{"formula": "ordered PtS₁.₅Se₀.₅", "case": "tellurium incorporated on the sulfur sublattice (site 1 of 3) in a sheet, 8.33% Te doping", "xc": "r²SCAN", "remark": "doubtful", "EA [eV]": 4.36}
{"formula": "silver tetrabromomercurate (Ag₂HgBr₄)", "sg": "#121", "case": "(101) slab, slab thickness = 10.7 Å", "xc": "r2SCAN+SOC", "EA [eV]": 4.87}
{"formula": "ordered AlP₀.₅Sb₀.₅", "sg": "#122", "case": "(110) slab, slab thickness = 4.1 Å", "xc": "DFT-LDA", "EA [eV]": 3.97}
{"formula": "AsGa₂InSb₂", "sg": "#44", "case": "(010) slab, slab thickness = 12.9 Å", "xc": "HSE", "EA [eV]": 3.86}
{"formula": "CHf₂N₄", "sg": "#164", "case": "(101̄1) slab, slab thickness = 11.3 Å", "xc": "GGA-PBEsol", "EA [eV]": 2.91}
{"formula": "BaI₄", "sg": "#2", "case": "(100) slab, slab thickness = 17.2 Å", "xc": "GGA-PBEsol", "EA [eV]": 4.32}
{"formula": "alumina (Al₂O₃)", "sg": "#15", "case": "(010) slab, slab thickness = 8.6 Å", "experimental value": "Al2O3 (amorphous): electron affinity 3 eV", "xc": "GGA-PBEsol", "EA [eV]": 3.62}
{"formula": "AlIn₂P₃", "sg": "#36", "case": "(110) slab, slab thickness = 8.0 Å", "xc": "HSE12", "EA [eV]": 3.31}
{"formula": "ordered PtS₀.₅Se₁.₅", "sg": "#11", "case": "2D form, 1L", "xc": "rMS-RPBEl", "EA [eV]": 4.10}
{"formula": "ordered InAs₀.₈Sb₀.₂", "sg": "#44", "case": "(100) slab, slab thickness = 6.6 Å", "xc": "HISS+SOC", "EA [eV]": 4.34}
{"formula": "BaCa₂P₂", "sg": "#164", "case": "(101̄1) slab, slab thickness = 3.6 Å", "xc": "r²SCAN", "EA [eV]": 1.61}
{"formula": "AgBi₂ClSe₃", "sg": "#11", "case": "(010) slab, slab thickness = 6.1 Å", "xc": "r²SCAN", "EA [eV]": 4.06}
{"formula": "Cl₂Co₂O₃Te", "case": "2D form", "xc": "r2SCAN-L", "EA [eV]": 6.01}
{"formula": "CuLuO₂", "sg": "#166", "case": "(112̄0) slab, slab thickness = 6.8 Å", "xc": "AM05", "EA [eV]": 2.04}
{"formula": "Rb2NaRhCl6", "sg": "P-3m1", "case": "(11-20) surface, 10.4 Å film", "xc": "SG4", "EA [eV]": 4.03}
{"formula": "Cd₂Cl₆Mg", "sg": "#12", "case": "2D form, N = 2 layers", "xc": "HSE06+D3", "EA [eV]": 3.46}
{"formula": "TiSn4Se10", "sg": "C2/m", "case": "sheet, 1 layer", "xc": "HSE06+D3", "EA [eV]": 5.48}
{"formula": "ordered HfS₀.₅Se₁.₅", "sg": "#11", "case": "2D form, N = 2 layers", "xc": "r2SCAN+D3(BJ)", "EA [eV]": 4.99}
{"formula": "Co₂CuF₈Sr", "sg": "#65", "case": "(010) slab, slab thickness = 7.2 Å", "xc": "HISS", "EA [eV]": 4.52}
{"formula": "K₄Sb₂Zn", "sg": "#166", "case": "(112̄0) slab, slab thickness = 11.9 Å", "xc": "r2SCAN+rVV10", "EA [eV]": 2.12}
{"formula": "S₄ScTa", "sg": "#10", "case": "2D form, N = 2 layers", "xc": "vdW-DF", "EA [eV]": 5.98}
{"formula": "Hg₃MgS₃Se", "sg": "#160", "case": "(112̄0) slab, slab thickness = 4.2 Å", "xc": "HSE", "EA [eV]": 3.79}
{"formula": "Cl₂Cs₂F₄Rh", "sg": "#139", "case": "(100) slab, slab thickness = 6.9 Å", "xc": "r²SCAN", "EA [eV]": 6.03}
{"formula": "Hf3S2SeTe3", "sg": "Cm", "case": "sheet, 1 layer", "xc": "r2SCAN+D3(BJ)-ATM", "EA [eV]": 4.77}